DFT results

Within r2SCAN+D4, the sodium lanthanum bismuth sulfide Na₂LaBiS₄ (P2/m) (remark: without LO-TO splitting) is found to have a maximum zone-center phonon frequency (no LO-TO splitting) of 267 1/cm.
wurtzite magnesium telluride (+3% shear strain between [11-20] and [1-100]) was studied in PBEsol (remark: without LO-TO splitting), where its maximum zone-center phonon frequency (no LO-TO splitting) equals 261 1/cm.
the barium silver cadmium arsenide Ba₃Ag₂Cd₂As₄ (P3̄m1) was studied in PBEsol, where its volume per atom equals 26.7 Å³/atom.
Within PBEsol, intermetallic Ta₂WRh (Fm3̄m) (remark: without LO-TO splitting) is found to have a maximum zone-center phonon frequency (no LO-TO splitting) of 189 1/cm.
In₃GaSe₃S (R3m) was studied in LDA, where its volume per atom equals 26.3 Å³/atom.
Nb₂CuCS₂ (P3m1) (at 10 GPa) was studied in LAK, where its calculated band gap equals 0.00 eV.
the barium strontium silver phosphide BaSrAg₂P₂ (P3̄m1) (-3.6% biaxial strain in the (0001) plane, other dimensions held) was studied in r2SCAN, where its calculated band gap equals 0.00 eV.
chalcopyrite-type zinc silicon diphosphide (+1% biaxial strain in the (100) plane) was studied in DD-r2SCANH, where its calculated band gap equals 2.06 eV. When unstrained ZnSiP2 (I-42d) is measured, the band gap is 2.13 eV (77 K, pseudodirect or indirect, weak, E perpendicular to c, possibly defect-related, absorption).